compound, space group, system, functional, remark, result
hexagonal NbAu₂, "P6/mmm, No. 191", "Sc on the Nb site, 1 in 9", HSE12s, -, density of states within about 0.4 eV of the Fermi level 0.272 states/eV per atom
tetragonal Au₅Zn₄Al, "P4/mmm, No. 123", "Ag on the Zn site (next to 1 Al, 8 Au and 5 Zn), 1 in 16", MS-B86bl, -, density of states within about 0.4 eV of the Fermi level 0.228 states/eV per atom
Re3SnS4Te4, R3m, -, HSE, -, density of states within about 0.4 eV of the Fermi level 0.327 states/eV per atom
rhombohedral WPd₄, "R3̄m, No. 166", -, HSE, -, density of states within about 0.4 eV of the Fermi level 0.790 states/eV per atom
trigonal TaReSi, "P31m, No. 157", -, TM, -, density of states within about 0.4 eV of the Fermi level 0.548 states/eV per atom
trigonal IrGe₄, "P3₁21, No. 152", "Bi on the Ir site, 1 in 6", rev-vdW-DF2, -, density of states within about 0.4 eV of the Fermi level 0.301 states/eV per atom
TiHf2NbTe8, P1, "Br substituting for Te (site 8 of 8), 1 in 16", DFT-LDA, -, density of states within about 0.4 eV of the Fermi level 0.538 states/eV per atom
tetragonal Sc₂ZnGa, "P4/mmm, No. 123", "Pb on the Ga site, 1 in 8", DFT-LDA, -, density of states within about 0.4 eV of the Fermi level 0.665 states/eV per atom
tetragonal NpSi₃, "P4/mmm, No. 123", "Hf on the Np site, 1 in 8", HSE, -, density of states within about 0.4 eV of the Fermi level 0.410 states/eV per atom; spin polarisation near the Fermi level 4.89 %; largest spin moment on one atom 3.131 μB
tetragonal AuAgIn₄, "P4/mmm, No. 123", "Li on the Ag site, 1 in 4", r²SCAN+SOC, -, density of states within about 0.4 eV of the Fermi level 0.323 states/eV per atom
trigonal V₂Ru, "P3̄m1, No. 164", "neutral vanadium vacancy defect (next to 8 V), 36-atom cell", HSE, "doubtful: the average over energy may be far from the value at the Fermi level itself, and can even change the other way", density of states within about 0.4 eV of the Fermi level 0.435 states/eV per atom
cubic Pd₃Sb₂S₂, "I2₁3, No. 199", "neutral antisite Sb on the S sublattice, 28-atom cell", MN12-SX, -, density of states within about 0.4 eV of the Fermi level 0.249 states/eV per atom